DFT results

When Sn5Pb4Si (R3m) is calculated with LDA, the mean atomic volume is 33.1 Å^3/atom.

We ran PET-OMat-S+D3(BJ) (machine-learned potential) on SnZnSe₂ (R3m) (under 1 GPa pressure) and found that its mean atomic volume is 26.0 Å^3/atom.